Calculated properties

| formula | space group | system | theory | remark | result |
|---|---|---|---|---|---|
| orthorhombic barium digermanide (BaGe2) | #62 | Bi substituting for Ge (site 1 of 3), 1/32 substitution | DFT-PBEsol | - | energy of substitution 0.4 eV |
| tetragonal TiTaNbMn3 | #139 | - | DFT (r2SCAN) | - | DOS near E_F (about ±0.4 eV) 0.554 states/eV per atom; spin polarisation near the Fermi level -33.37 %; maximum atom-resolved spin moment 0.422 μB |
| rhombohedral KErTe2(11-20) surface | #166 | slab thickness = 4.4 Å | hybrid DFT (HSE06) | - | maximum atom-resolved spin moment 2.980 μB |
| orthorhombic Hf3Zr3CN5 | #25 | neutral Hf-on-Zr antisite defect (site 3 of 3), relative to the pure elements, supercell of 24 atoms | DFT (r2SCAN) | - | E_form 0.1 eV |
| Li12Bi3Sb | Imm2 | - | hybrid DFT (HSE06) | - | calculated VBM–CBM gap 0.8 eV |
| hexagonal scandium monoselenide (ScSe) | #187 | (11-20) surface, slab thickness = 16.3 Å | DFT-PBEsol | - | DOS near E_F (about ±0.2 eV) 1.144 states/eV per atom |
| rhombohedral InAl4P4As(11-20) surface | #160 | slab thickness = 4.0 Å | DFT (r2SCAN) | - | valence band maximum below the vacuum level 6.1 eV |
| hexagonal mercury (Hg) | #194 | - | hybrid DFT (HSE06) | - | calculated HOMO-LUMO energy gap ΔE_HL 0.000 eV |
| orthorhombic SrMgAu | #62 | - | DFT (r2SCAN) | - | V/N 26 Å^3/atom |
| Bi2Te | P-3m1 | - | r2SCAN0 | - | calculated HOMO-LUMO energy gap ΔE_HL 0.069 eV |
| TaMn | - | (110) thin film, ~13 Å thick, outermost Mn replaced by Fe | DFT (r2SCAN) | - | work function 4.7 eV |
| tetragonal Li2PbGeSe4 | #121 | neutral Pb-on-Se antisite defect, relative to the pure elements, supercell of 32 atoms | vdW-DF-cx | doubtful: it includes the strain energy of another functional's geometry | E_form 2.4 eV |
| Ti5O2 | - | (001) thin film, ~8 Å thick, outermost Ti replaced by Zr | HISS | - | DOS near E_F (about ±0.2 eV) 0.436 states/eV per atom |
| monoclinic Pt11Al5 | #10 | Zn substituting for Pt (site 1 of 7), 1/22 substitution | MACE-MPA-0 (machine-learned potential) | - | energy of substitution -0.4 eV |
| monoclinic TaPtTe5 | #11 | neutral missing Te atom (2-fold site), calculated in a cell of 28 atoms | DFT (LDA) | - | DOS near E_F (about ±0.4 eV) 0.363 states/eV per atom |
| rhombohedral Pb4SnSSe4(11-20) surface | #160 | slab thickness = 6.4 Å | DFT-PBEsol | - | valence band maximum below the vacuum level 4.4 eV |